crystal, space group, case, functional, remark, result
"one Li atom on free-standing monolayer 1H-MoS2 with one S vacancy in the top face, under 6% biaxial tensile strain", -, -, r2SCAN+rVV10, not checked against measurements, "top-to-bottom penetration barrier (E_b) from the as-landed adsorbed state 1.91 eV; through-layer migration barrier for an atom landing on the lower face, relative to its landing site 2.14 eV"
step in which adsorbed CH2C(O)CCHC and adsorbed O react to give adsorbed CHC(O)CCHC and adsorbed OH on Ir(100), -, -, rev-vdW-DF2, "this method missed its lab check; a lower path, on which other bonds change too, may exist", transition-state energy relative to the separately adsorbed reactants 1.12 eV
polar orthorhombic (Pca21) HfO2 with Sr on 6.25% of the cation sites and Ta on 12.5% of the cation sites, -, "stress-free, one quasi-random Hf26Ta4Sr2O64 cell, uniform polarization reversal with the polar and spacer layers swapping roles", GGA-PBEsol, not checked against measurements, "activation barrier for ferroelectric switching 51.6 meV per formula unit; energy of the switched state relative to the initial state, with the dopant sites unchanged 4.2 meV per formula unit; P_s = ΔP/2 along the c axis 50.9 μC cm⁻²"
tellurobismuthite (bismuth telluride), -, Pt on the Bi site, r2SCAN+rVV10, -, "r_min(Pt–Te), charge state q = +1 2.72 Å; off-center distance of the Pt dopant, charge state +1 0.33 Å; r_min(Pt–Te), charge state q = 0 2.71 Å; off-center distance of the Pt dopant, charge state 0 0.27 Å; r_min(Pt–Te), charge state q = -1 2.68 Å; off-center distance of the Pt dopant, charge state -1 0.23 Å"
Cu, Fm-3m, "randomly placed Ru atoms on Cu sites, 5.8 per 100 lattice sites, atoms at rest, averaged over directions", r2SCAN + Kubo-Greenwood on PBEsol geometries, -, ρ_0 57.0 μΩ·cm; concentration-normalised residual resistivity of the defects 9.9 μΩ cm per % of sites
"near-interfacial silicon vacancy in a SiO2/Si0.5Ge0.5 heterostructure ((001) orientation, Si0.5Ge0.5 strained in plane to match silicon)", -, "4.9 Å into Si0.5Ge0.5 from interface no. 1, site having 2 Ge and 2 Si atoms as bonding partners", r²SCAN, one site in one model; one charge is only metastable; the defect moves or rebonds away from this site; a nearby site is lower; a lower state of another sort isn't counted; the same calculation in HSE06 missed its lab check, "E(-2/-3) − E_V, with E_V of Si0.5Ge0.5 0.60 eV"
H/Si(100)-(2×1) at 1 ML coverage (one H on each dimerized Si), -, "band of the rock of CH3 bonded to N (mixed with the rock of CH3 bonded to C; the lower in wavenumber of 2 such; 2 modes per cell) at the reacting site after the step Si-H* + Hf(NEtMe)4 → Si-NEtMe* + HfH(NEtMe)3, 1.2 nm² per periodic cell", r2SCAN+rVV10, not checked against measurements; the product may have lower forms, out-of-plane IR intensity per cell 2.2 km/mol
a free-standing (112) film of 8 cation layers cut from tetragonal (P42/nmc) Hf0.5Zr0.5O2, -, "indexed on a 3.6 × 3.6 × 5.2 Å cell, Hf and Zr in alternate planes, with 5 H2O taken up on each face per 37 Å² cell", r2SCAN+rVV10, not checked against measurements; it may have no barrier to the lower form; some molecules are loosely bound and turn easily; sensitive to the arrangement of H; only metastable; the k-mesh can miss a band edge, ionization potential (IP) at the face with the higher vacuum level 6.42 eV; ionisation energy on the lower-vacuum-level side 5.97 eV; E_vac − E_CBM at the surface with the higher vacuum level 1.58 eV; depth of the conduction band minimum below the lower of the two surface vacuum levels 1.13 eV
bixbyite indium(III) oxide, -, "complex of an In vacancy defect and Mo on the In site, charge +1, spin 1/2, on the In site with 6 O at a mean 2.18 Å and the In site with 6 O at a mean 2.19 Å, about C1 symmetry, nucleus: In with 6 O at 2.07 to 2.30 Å, 2.3 Å from the atom with the most spin", DD-PBE0 on HSE06 geometries, this charge is never the stable one; the isotropic part lacks core polarization, ¹¹⁵In isotropic hyperfine constant -146 MHz; ¹¹⁵In dipolar hyperfine coupling T (A∥ = A_iso + 2T) -1.89 MHz
"surface reaction of adsorbed NH3 with adsorbed Br, giving adsorbed NH2 and HBr, on the mixed Sc/Si-terminated (010) face of ScSi with axes ordered c < a < b", -, -, rev-vdW-DF2, this method missed its lab check; a lower minimum lies just before the saddle, transition-state energy relative to the separately adsorbed reactants 2.51 eV
Ni2Si, Pnma, interstitial Ag, PBEsol on r2SCAN geometries, "not checked against measurements; the whole cell distorts, so it may depend on the cell's size; it pushes an atom of Ni off its site", solution energy of Ag relative to bulk Ag 4.77 eV
amorphous phase of In-Ga-Zn-O with 3:2:1 cation stoichiometry, -, "O atom (neighbours Ga at 1.88 Å (which has 4 O), Ga at 2.02 Å (5 O), In at 2.29 Å (5 O), In at 2.39 Å (6 O)), quenched structure 4, no defects, broadening of 1 eV, energy axis shifted so the ZnO peak matches experiment", r2SCAN with half a core hole, such values missed their lab check; a learned potential made the glass, photon energy at which the O K-edge absorption cross section first reaches 0.25 Mb 531.92 eV; normalized first moment of the O K-edge XAS spectrum over 528–548 eV 538.76 eV; energy position of peak 1 of 4 in the O K-edge X-ray absorption near-edge structure 534.2 eV; absorption peak position E_peak at the O K edge (peak 2 of 4) 536.2 eV; hν at O K-edge XAS peak 3 of 4 539.5 eV; oxygen K-edge absorption peak energy (4th of 4 peaks) 542.6 eV
AlAs, F-43m, "B on Al's site at the Al core of the 30° Shockley partial, Burgers vector 1/6⟨112⟩, line along ⟨110⟩, glide plane (111), core structure: glide set, with its core atoms paired along the line, one defect per 16.1 Å of line", HSE06 on r2SCAN geometries, the same calculation in r2SCAN missed its lab check in Si, binding energy to the dislocation in charge state 0 (positive = attractive) 0.69 eV
wurtzite AlN(0001) capacitor with short-circuited W(110) electrodes, -, "8 cation planes thick, bcc W strained to fit the film, abrupt single-domain model, polarized from bottom to top, with one N vacancy in the outermost layer at the bottom interface, one per 42 Å², neutral cell", PBEsol on r2SCAN+rVV10 geometries, not checked against measurements, "ΔE_vac (ref. N2, 0 K, uncorrected) 2.65 eV"
cubic nickel (Ni), Fm-3m, "A-type step on the (111) surface, no reconstruction, monolayer-high, from the (335) vicinal surface with 7.8 Å wide terraces", RPBE on rescaled PBEsol geometries, the same calculation in r2SCAN+rVV10 missed its lab check, E_step per period along the step 360 meV; step formation energy β per unit length 143.4 meV/Å
polar orthorhombic (Pca21) ZrO2 with C on 3.12% of the anion sites and compensating vacancies on 3.12% of the O sites, -, "stress-free, Zr32C2O60 cell", GGA-PBEsol, not checked against measurements, a 5.229 Å; b-axis length 5.076 Å; c-axis lattice parameter 5.093 Å
"a single Pd adatom on θ-TaN(0001), with a full layer of NH in the places of the next N", -, -, rev-vdW-DF2, an idealized termination, "shortest distance to an H atom at the transition state of the lowest-barrier hop 2.08 Å; elevation above the unadsorbed surface's outermost atom at the activated state of the easiest hop 1.01 Å; q_Bader(TS), lowest-barrier hop 0.00 e; absolute Hirshfeld spin moment of the adatom at the saddle point of the easiest hop 0.00 Bohr magnetons"
amorphous In-Zn-O with In:Zn = 1:3, -, "O atom (bonded to 2 In and 2 Zn; to 1 In and 2 Zn without the defect; 3.35 Å from the defect) at interstitial H (charge +1; as a hydroxyl; nearest metals Zn at 2.4 Å, Zn at 2.5 Å, In at 2.6 Å, In at 2.9 Å and Zn at 2.9 Å)", r²SCAN, "not checked against measurements; a learned potential made the glass; includes a lasting rearrangement of the glass; without the cell's charged background, about 0.2 eV higher per unit of positive charge; with the core hole its sign may differ", "initial-state oxygen 1s core-electron binding energy minus its mean value in the film without defects 0.21 eV; O 1s binding energy shift in the initial-state approximation, relative to the same atom without the defect 0.36 eV"
single nickel adatom on the (111) surface of TiN with a full monolayer of oxygen where the next nitrogen layer would be, -, -, RPBE, the same calculation in r2SCAN+rVV10 missed its lab check on barriers; an idealized termination, lowest hopping diffusion barrier 0.282 eV
gas-phase ligand exchange between Al(C2H5)F2 and Zn(C2H5)2 to form Al(C2H5)2F and Zn(C2H5)F, -, -, collision-limit rate theory on r2SCAN-D4//ωB97X-D3(BJ), "not checked against measurements; no saddle was found, and the real rate may be far lower; one step's saddle wasn't found in DFT", base-10 logarithm of an upper limit to the limiting high-pressure rate constant k_∞ in cm³ molecule⁻¹ s⁻¹ at 100 °C -20.1; base-10 logarithm of an upper limit to the limiting high-pressure rate constant k_∞ in cm³ molecule⁻¹ s⁻¹ at 200 °C -17.8; base-10 logarithm of an upper limit to the limiting high-pressure rate constant k_∞ in cm³ molecule⁻¹ s⁻¹ at 300 °C -16.3; base-10 logarithm of an upper limit to the limiting high-pressure rate constant k_∞ in cm³ molecule⁻¹ s⁻¹ at 400 °C -15.3
bare W(110), -, "N atom (bonded to 2 C and Ti, and to W of the surface; one of 3 alike) of intact adsorbed Ti(NMe2)4, coverage 0.88 per nm²", RPBE ΔSCF on r2SCAN+rVV10 geometries, "not checked against measurements; at best metastable, as a reacted form is lower", N 1s binding energy shift with respect to N bound to 2 C and one Ti in gas-phase TDMAT (work function of the adsorbate-free surface added) 0.58 eV
amorphous phase of In-Ga-Zn-O with 10:1:1 cation stoichiometry, -, "In atom (bonded to 5 O; to 6 O without the defect; 3.99 Å from the defect) at an O vacancy (charge +2; the missing O was bonded to 4 In; nearest metals In at 2.3 Å, In at 2.5 Å, In at 2.5 Å, In at 3.1 Å and In at 3.6 Å)", HSE06 on r2SCAN geometries, "such values missed their lab check, which had only other elements; a learned potential made the glass", QCC C_Q for In-115 328 MHz
polar orthorhombic (Pca21) Hf0.5Zr0.5O2 with La on 12.5% of the cation sites and compensating vacancies on 3.12% of the O sites, -, "(111) film at +2% biaxial strain, one quasi-random Hf14Zr14La4O62 cell", r2SCAN+rVV10, the polar phase is strongly distorted, "mean polar shift of the anions from ideal fluorite positions 0.212 Å; average in-plane normal stress, (σ_1 + σ_2)/2, tension positive 5.6 GPa"
rhombohedral indium gallium zinc oxide (ZnInGaO4), R3m, "Y on the Ga site, ordered structure, neutral defects at 1 × 10²⁰ cm⁻³, 300 K, RTA", r2SCAN + T-matrix and Boltzmann transport, "this method missed its lab check; the real, disordered material conducts heat much less well", phonon MFP at 50% thermal conductivity accumulation 200 nm